First-principles data

HSE06-D3//r²SCAN+rVV10 gives ZrCp(NMe2)3 adsorbed on β-Si3N4(0001) with 6.0 OH and 6.0 NH per nm² (coverage 0.67 per nm², reacted: ZrC11H24N3 (with H from the surface, on O)) (remark: not checked against measurements; the surface is metastable, as it has a lower form; other products may be lower) an energy change on reactive adsorption of the gas-phase molecule (negative if exothermic) of -1.59 eV.